First-principles data

compound & symmetry & functional & remark & ΔE$_{mix}$ vs. Cmmm Fe$_3$Pd$_5$ and Cmmm Fe$_3$Ni$_5$ [meV atom⁻¹] \\
\hline
Fe3Ni3Pd2 & Cmmm & optPBE-vdW & doubtful: it includes the strain energy of another functional's geometry & 28.69 \\